Calculated properties

InReO4 in I4_1/a / r2SCAN / net spin moment: 0.0 μ_B/atom
NaB5C in P4mm, non-spin-polarized / r2SCAN / ΔE_f: -0.2 eV per atom
SnH4 in I-43m / rev-vdW-DF2 / V/N: 17 Å3/atom
Sr2LuTa3O11 in R-3c / HSE06 / computed electronic band gap: 5.6 eV
NaCoMnO4 in Imma / PBE / ΔE_f: -1.5 eV per atom
Mn2CrF6 in P4_2/mnm / a study of an altermagnet's splitting in HSE06 (with r²SCAN+U's k-mesh correction) / average altermagnetic splitting ⟨ΔE⟩ from HSE06: 0.081 eV
ErZnF5 in Immm / PBEsol / V/N: 11 Å3/atom
La2C2Te in C2/m / r2SCAN / V/N: 24 Å3/atom
K4(CO3)(O2) in P-1 / PBEsol / computed minimum direct band gap: 2.47 eV
Be2(SO4)F2 in C2, start: r²SCAN / GW (G₀W₀@r²SCAN) / computed electronic band gap: 11.3 eV
chalcopyrite BeSiN2 / r²SCANh / computed minimum direct band gap: 4.93 eV / theoretical density: 3.27 g/cm³ / decomposition energy (negative if stable): -141 meV atom⁻¹; vs observed: BeSiN2 (wurtzite, P63mc): density = 3.24 g/cm³ (calculated from lattice parameters, X-ray)
LuBiCl6 in P21/m / HSE06 / computed minimum direct band gap: 4.65 eV
GdMgPtPb in F-43m / r²SCAN+rVV10 / max. atomic moment: 7.13 μB / μ_0M_s: 0.00 T / abs(P(E_F)): 0.0 % / energy by which FM order is favored over the best competing order: -24.7 meV per magnetic atom
HfFeAs in Pnma, non-spin-polarized / r2SCAN / V/N: 15 Å3/atom
YMgAl in R-3m / r2SCAN / decomposition energy (negative if stable): 39 meV atom⁻¹ / DOS at the Fermi level: 0.66 per eV per atom
Mg2AlV2O6 in C2/m / r²SCAN+rVV10 / max. atomic moment: 1.84 μB / μ_0M_s: 0.00 T / abs(P(E_F)): 0.0 % / energy by which FM order is favored over the best competing order: -41.6 meV per magnetic atom
rutile MoO2 in P4_2/mnm / r²SCAN+U / net spin moment: 0.7 μ_B/atom
β-TiCl3, bands: r2scan / r2SCAN / W (frontier d-orbital bandwidth): 3.79 eV / dominant hopping parameter t for the frontier d bands: 0.681 eV / effective lattice dimensionality set by the strong intersite hopping amplitudes: 1 / spread of the on-site energies of the frontier d orbitals: 1.74 eV
NiSO4 in Cmcm / r²SCAN+U fit to orders / width of the magnon spectrum from mapping the energies of magnetic orders onto a spin model: 14 meV / paramagnetic Curie temperature θ_p by total-energy mapping of magnetic orders: -41 K / magnon speed from a fit to the energies of magnetic configurations: 5.8 km s⁻¹ / MFA antiferromagnetic transition temperature T_N by energy-mapping analysis: 35 K; vs observed: Curie-Weiss temperature = -79 K (magnetic susceptibility)
PdSnF6 in I4/m, double counting: following, kelvin: 600 / PBEsol+DMFT at 600 K / magnetic-ion share of the DMFT DOS at the gap edge where that share is smaller (0 if gapless or if a wide band sets the gap): 83 %
CrWSi4N8 in Pm / r2SCAN / V/N: 10 Å3/atom
Rb2P3 in Fmmm / LAK / computed electronic band gap: 1.1 eV
Zr3I5Cl in P2_1/m / HSE06 / computed minimum direct band gap: 0.85 eV
Li2BaSnS4 in I-42m / vdW-DF-cx / V/N: 23 Å3/atom